First-principles data

a-Si2N2O, one Ne atom, at one cell's bottleneck, in a ring of 7 Si, 6 N and 1 O atoms, centred 1.86 Å from the nearest atom of the undisturbed glass, closest contact Ne to O 2.14 Å; r2SCAN+rVV10 (remark: a learned potential made the glass); hop length d over the migration barrier: 2.5 angstrom; max. net displacement of a matrix atom in the diffusion jump: 0.1 angstrom; diffusion barrier of that individual hop from its less stable site, with coarser settings: 0.39 eV; single-jump Ea from the more stable side (coarser settings): 1.20 eV
P2O5-SiO2 glass with an atomic ratio Si:P of 8:1 (model composition Si32P4O74), one H2 molecule, at one cell's bottleneck, in a ring of 7 Si, 1 P and 8 O atoms, centred 2.16 Å from the nearest atom of the undisturbed glass, closest contact H to O 2.18 Å; r2SCAN+rVV10 (remark: the glass is a bond-switching model); hop length d over the migration barrier: 7.5 angstrom; max. net displacement of a matrix atom in the diffusion jump: 0.1 angstrom; diffusion barrier of that individual hop from its less stable site, with coarser settings: 0.41 eV; single-jump Ea from the more stable side (coarser settings): 0.46 eV
SiCO glass without hydrogen (carbon content 9 at.%, represented by Si42C10O64), one He atom, at one cell's bottleneck, in a ring of 9 Si and 9 O atoms, centred 2.43 Å from the nearest atom of the undisturbed glass, closest contact He to O 2.46 Å; r2SCAN+rVV10 (remark: the glass is a bond-switching model); hop length d over the migration barrier: 4.6 angstrom; max. net displacement of a matrix atom in the diffusion jump: 0.0 angstrom; diffusion barrier of that individual hop from its less stable site, with coarser settings: 0.09 eV; single-jump Ea from the more stable side (coarser settings): 0.11 eV
a-SiO2, one CO2 molecule, at one cell's bottleneck, in a ring of 9 Si and 9 O atoms, centred 2.19 Å from the nearest atom of the undisturbed glass, closest contact C to O 2.53 Å; r2SCAN+rVV10 (remark: a learned potential made the glass); hop length d over the migration barrier: 2.9 angstrom; max. net displacement of a matrix atom in the diffusion jump: 0.4 angstrom; diffusion barrier of that individual hop from its less stable site, with coarser settings: 0.18 eV; single-jump Ea from the more stable side (coarser settings): 0.83 eV
low-k organosilicate glass (SiCOH) with a 1:1 CH3:Si ratio (Si22C22O33H66 supercell), one CO2 molecule, at one cell's bottleneck, centred 2.23 Å from the nearest atom of the undisturbed glass, closest contact O to H 2.40 Å; r2SCAN+rVV10 (remark: the glass is a bond-switching model; one of the path's saddles is unconfirmed, so the barrier may be too low); hop length d over the migration barrier: 2.7 angstrom; max. net displacement of a matrix atom in the diffusion jump: 1.0 angstrom; diffusion barrier of that individual hop from its less stable site, with coarser settings: 0.02 eV; single-jump Ea from the more stable side (coarser settings): 0.20 eV
hybrid organosilica glass (SiCOH) with CH2 substituted for one in four bridging oxygens (simulation cell Si32C16O48H32), one Xe atom, at one cell's bottleneck, in a ring of 8 Si, 2 C and 6 O atoms, centred 1.61 Å from the nearest atom of the undisturbed glass, closest contact Xe to O 2.93 Å; r2SCAN+rVV10 (remark: the glass is a bond-switching model); hop length d over the migration barrier: 7.5 angstrom; max. net displacement of a matrix atom in the diffusion jump: 0.8 angstrom; diffusion barrier of that individual hop from its less stable site, with coarser settings: 1.22 eV; single-jump Ea from the more stable side (coarser settings): 1.63 eV
borophosphosilicate glass with three B and two P to 14 Si (modelled as Si28B6P4O75), one He atom, at one cell's bottleneck, in a ring of 4 Si, 1 B, 2 P and 7 O atoms, centred 2.03 Å from the nearest atom of the undisturbed glass, closest contact He to O 2.33 Å; r2SCAN+rVV10 (remark: the glass is a bond-switching model); hop length d over the migration barrier: 2.8 angstrom; max. net displacement of a matrix atom in the diffusion jump: 0.3 angstrom; diffusion barrier of that individual hop from its less stable site, with coarser settings: 0.04 eV; single-jump Ea from the more stable side (coarser settings): 0.30 eV
amorphous Si4O5N2, one H2O molecule, at one cell's bottleneck, in a ring of 8 Si, 4 N and 4 O atoms, centred 1.59 Å from the nearest atom of the undisturbed glass, closest contact H to O 1.38 Å; r2SCAN+rVV10 (remark: a learned potential made the glass; for the intact gas, which may also react with the glass); hop length d over the migration barrier: 4.1 angstrom; max. net displacement of a matrix atom in the diffusion jump: 0.2 angstrom; diffusion barrier of that individual hop from its less stable site, with coarser settings: 1.15 eV; single-jump Ea from the more stable side (coarser settings): 1.42 eV
sp²-hybridized amorphous BN, one N2 molecule, at one cell's bottleneck, in a ring of 5 B and 5 N atoms, centred 1.93 Å from the nearest atom of the undisturbed glass, closest contact N to B 1.95 Å; r2SCAN+rVV10 (remark: the glass is a bond-switching model; for the intact gas, which may also react with the glass); hop length d over the migration barrier: 7.0 angstrom; max. net displacement of a matrix atom in the diffusion jump: 0.1 angstrom; diffusion barrier of that individual hop from its less stable site, with coarser settings: 5.54 eV; single-jump Ea from the more stable side (coarser settings): 5.76 eV
hydrogenated amorphous silicon (a-Si:H) containing 10% hydrogen (H12Si108 supercell), one HCl molecule, at one cell's bottleneck, in a ring of 16 Si atoms, centred 1.29 Å from the nearest atom of the undisturbed glass, closest contact H to H 1.34 Å; r2SCAN+rVV10 (remark: a learned potential made the glass; for the intact gas, which may also react with the glass); hop length d over the migration barrier: 5.7 angstrom; max. net displacement of a matrix atom in the diffusion jump: 0.4 angstrom; diffusion barrier of that individual hop from its less stable site, with coarser settings: 1.59 eV; single-jump Ea from the more stable side (coarser settings): 1.84 eV
a-SiC:H (42 at.% H, Si40C44H60), one He atom, at one cell's bottleneck, centred 1.22 Å from the nearest atom of the undisturbed glass, closest contact He to H 2.04 Å; r2SCAN+rVV10 (remark: the glass is a bond-switching model); hop length d over the migration barrier: 7.3 angstrom; max. net displacement of a matrix atom in the diffusion jump: 0.2 angstrom; diffusion barrier of that individual hop from its less stable site, with coarser settings: 0.29 eV; single-jump Ea from the more stable side (coarser settings): 0.31 eV
porous low-k organosilicate glass (SiCOH) with two methyl groups per three Si atoms (simulated as Si27C18O45H54), one H2 molecule, at one cell's bottleneck, centred 2.77 Å from the nearest atom of the undisturbed glass, closest contact H to H 2.72 Å; r2SCAN+rVV10 (remark: the glass is a bond-switching model; the top is approximate, as no saddle converged); hop length d over the migration barrier: 3.5 angstrom; max. net displacement of a matrix atom in the diffusion jump: 0.2 angstrom; diffusion barrier of that individual hop from its less stable site, with coarser settings: 0.01 eV; single-jump Ea from the more stable side (coarser settings): 0.02 eV